First-principles data

DFT (LDA) gives monolayer α-In2Se3-type Ga2SeTe2 whose planes run Se, Ga, Te, Ga, Te from the bottom (relaxed from a polar start, tetrahedral metal below and octahedral metal above) (remark: not checked against measurements; rough, as the gap is nearly or fully closed; another form is lower than the polar one) a thickness between its outer atomic planes of 6.79 Å, a height of the middle anion above the metals' mean of 0.409 Å, an out-of-plane 2D polarization (positive upward) of -4.41 pC/m and an electrostatic potential step (vacuum above minus below) of -0.498 V.